Calculated properties

* gaseous SiBrI, name: bromoiodosilylene: ωB97M-V//ωB97X-D3(BJ) Si 3p AO contribution to the excess-electron MO (optimized anion) 82 %, I 5p AO contribution to the excess-electron MO (optimized anion) 8 %, Br 4p AO contribution to the excess-electron MO (optimized anion) 7 %, RMS radius of the excess-electron orbital in the relaxed anion 2.0 Å
* gaseous SiHMeCl2, name: dichloro(methyl)silane: ωB97M-V//ωB97X-D3(BJ) (remark: the ion is at best metastable) Si 3p AO contribution to the excess-electron MO (optimized anion) 44 %, Cl 3p AO contribution to the excess-electron MO (optimized anion) 28 %, Si 3s AO contribution to the excess-electron MO (optimized anion) 19 %, RMS radius of the excess-electron orbital in the relaxed anion 2.0 Å
* gaseous Si(nPr)F2, name: difluoro(propyl)silicon: ωB97M-V//ωB97X-D3(BJ) Si 3p AO contribution to the excess-electron MO (optimized anion) 43 %, Si 3s AO contribution to the excess-electron MO (optimized anion) 26 %, C 2p AO contribution to the excess-electron MO (optimized anion) 12 %, F 2p AO contribution to the excess-electron MO (optimized anion) 10 %, residual weight of the relaxed anion's extra-electron orbital after projecting out the occupied free-atom shells 5 %, RMS radius of the excess-electron orbital in the relaxed anion 1.9 Å
* gaseous SiHCl2I, name: dichloroiodosilane: ωB97M-V//ωB97X-D3(BJ) Si 3p AO contribution to the excess-electron MO (optimized anion) 27 %, I 5p AO contribution to the excess-electron MO (optimized anion) 26 %, Si 3s AO contribution to the excess-electron MO (optimized anion) 23 %, Cl 3p AO contribution to the excess-electron MO (optimized anion) 17 %, RMS radius of the excess-electron orbital in the relaxed anion 2.3 Å
* gaseous SiBr(OMe)2, name: bromodimethoxosilicon: ωB97M-V//ωB97X-D3(BJ) Si 3p AO contribution to the excess-electron MO (optimized anion) 31 %, Si 3s AO contribution to the excess-electron MO (optimized anion) 29 %, Br 4p AO contribution to the excess-electron MO (optimized anion) 22 %, O 2p AO contribution to the excess-electron MO (optimized anion) 11 %, RMS radius of the excess-electron orbital in the relaxed anion 2.0 Å
* gaseous SiCpMe2, name: (cyclopentadienyl)dimethylsilicon: ωB97M-V//ωB97X-D3(BJ) Si 3p AO contribution to the excess-electron MO (optimized anion) 58 %, Si 3s AO contribution to the excess-electron MO (optimized anion) 20 %, C 2p AO contribution to the excess-electron MO (optimized anion) 12 %, H 1s AO contribution to the excess-electron MO (optimized anion) 6 %, RMS radius of the excess-electron orbital in the relaxed anion 2.0 Å
* gaseous SiH3(SH), name: (sulfanyl)silane: ωB97M-V//ωB97X-D3(BJ) (remark: the ion is at best metastable) Si 3p AO contribution to the excess-electron MO (optimized anion) 46 %, S 3p AO contribution to the excess-electron MO (optimized anion) 25 %, Si 3s AO contribution to the excess-electron MO (optimized anion) 14 %, H 1s AO contribution to the excess-electron MO (optimized anion) 10 %, RMS radius of the excess-electron orbital in the relaxed anion 2.3 Å
* gaseous SiH2(NSi2H6), name: (disilylamido)dihydridosilicon: ωB97M-V//ωB97X-D3(BJ) Si 3p AO contribution to the excess-electron MO (optimized anion) 67 %, Si 3s AO contribution to the excess-electron MO (optimized anion) 20 %, H 1s AO contribution to the excess-electron MO (optimized anion) 9 %, RMS radius of the excess-electron orbital in the relaxed anion 1.8 Å
* gaseous SiEt(OMe)2, name: ethyldimethoxosilicon: ωB97M-V//ωB97X-D3(BJ) Si 3p AO contribution to the excess-electron MO (optimized anion) 49 %, Si 3s AO contribution to the excess-electron MO (optimized anion) 23 %, C 2p AO contribution to the excess-electron MO (optimized anion) 11 %, O 2p AO contribution to the excess-electron MO (optimized anion) 8 %, RMS radius of the excess-electron orbital in the relaxed anion 1.9 Å
* gaseous SiMe(vinyl), name: methyl(vinyl)silicon: ωB97M-V//ωB97X-D3(BJ) Si 3p AO contribution to the excess-electron MO (optimized anion) 70 %, C 2p AO contribution to the excess-electron MO (optimized anion) 26 %, RMS radius of the excess-electron orbital in the relaxed anion 2.2 Å
* gaseous GeH3(SiH3), name: (silyl)germane: ωB97M-V//ωB97X-D3(BJ) (remark: the ion is at best metastable) Si 3p AO contribution to the excess-electron MO (optimized anion) 31 %, H 1s AO contribution to the excess-electron MO (optimized anion) 21 %, Ge 4p AO contribution to the excess-electron MO (optimized anion) 20 %, Ge 4s AO contribution to the excess-electron MO (optimized anion) 12 %, Si 3s AO contribution to the excess-electron MO (optimized anion) 12 %, residual weight of the relaxed anion's extra-electron orbital after projecting out the occupied free-atom shells 5 %
* gaseous Si(NCO)3, name: tris(isocyanato)silicon: ωB97M-V//ωB97X-D3(BJ) Si 3p AO contribution to the excess-electron MO (optimized anion) 37 %, Si 3s AO contribution to the excess-electron MO (optimized anion) 32 %, N 2p AO contribution to the excess-electron MO (optimized anion) 13 %, O 2p AO contribution to the excess-electron MO (optimized anion) 8 %, C 2p AO contribution to the excess-electron MO (optimized anion) 5 %, RMS radius of the excess-electron orbital in the relaxed anion 2.0 Å